With the study of a defect (r2SCAN+rVV10, against HSE06's band edges), we obtain for an iodine dopant on a tellurium site (I$_{Te}$) in rhombohedral Bi$_4$Te$_3$S$_3$ [R3m, no. 160] a ΔE$_f$ of the defect at midgap under optimal growth conditions for its formation of 0.06 eV. Calculations on rhombohedral Ac$_4$Ir$_2$I [R$\bar{3}$m, no. 166] with r2SCAN+D4 yield a bulk elastic modulus of 35 GPa. Calculations on trigonal BaCa$_2$MgSi$_2$O$_8$ [P$\bar{3}$, no. 147] with r2SCAN+U, scaled to measurement yield a photoluminescence (PL) emission energy of divalent manganese from r2SCAN with a Hubbard U correction of 1.88 eV. With r2SCAN+rVV10, we obtain for tetragonal PrZnAsO [P4/nmm, no. 129] (remark: 4f moments left out) a magnetic moment per atom of 0.00 μB per atom. Calculations on the (010) surface of Zr6C2O [Pnnm] with r2SCAN meta-GGA yield a surface energy of 2.26 J/m^2. With r2SCAN meta-GGA, we obtain for monoclinic Pb$_8$PdSn$_7$Te$_{16}$ [Cm, no. 8] a V/N of 33.7 Å^3/atom. With r2SCAN meta-GGA, we obtain for the (010) surface of orthorhombic Mn$_5$Ga [Cmmm, no. 65] a H$_2$O adsorption energy ΔE$_{ads}$ in the molecular state from r2SCAN of -0.55 eV. Calculations on monoclinic InGa$_2$AlO$_6$ [C2/c, no. 15] (ion: Cu, by: interstitial, directions: 1) with a learned potential (on structures that it relaxed and DFT didn't) yield a MLIP migration barrier of interstitial Cu along the lowest-energy path of 1.762 eV. With r2SCAN+U+rVV10, we obtain for Ga2VO4 [Imma] a largest site-resolved magnetic moment of 2.14 μ_B, a magnetic polarization J of 0.00 T, an abs(P(E$_F$)) of 0.00 % and an energetic preference for ferromagnetism over the lowest-lying alternative ordering of -123 meV per magnetic atom. With r2SCAN meta-GGA, we obtain for the (010) surface of AgMgGaTe3 [Cm] a surface energy of 0.28 J/m^2. Calculations on the (110) surface of Zn3BeTe4 [P-43m] with band alignment in G0W0 (on r2SCAN's bands) yield a G₀W₀ ionisation potential (IP) of 6.30 eV and an EA (G0W0) of 3.14 eV. Calculations on scandium orthoaluminate perovskite [Pnma, no. 62] with DD-RSH-CAM yield a theoretical lowest direct band-to-band transition energy minus band gap in DD-RSH-CAM of 0.18 eV. With an optimally tuned hybrid (PBE-based), we obtain for tetragonal Ca$_2$AgInTe$_4$ [I$\bar{4}$2m, no. 121] a tuned fraction of short-range exact exchange of 39.4 % and a spread Ω of the Wannier function used in the optimal tuning of 2.94 Å². With r2SCAN+rVV10, we obtain for rhombohedral BiSb$_3$S$_6$ [R3m, no. 160] a bulk elastic modulus of 37 GPa. With HSE06 hybrid DFT, we obtain for Na4SiSe4 [Pnma] a theoretical direct gap E$_g$^dir of 3.24 eV and a theoretical SOC-corrected band gap of 3.23 eV. Experimentally, Ga2.5As1.5Se1.5 (alloy, sphalerite, F-43m) has a band gap of 1.6 eV (conductivity and Hall vs temperature). Calculations on orthorhombic Ga$_5$As$_3$Se$_3$ [Pmm2, no. 25] with HSE06 hybrid DFT yield a theoretical band gap of 1.41 eV.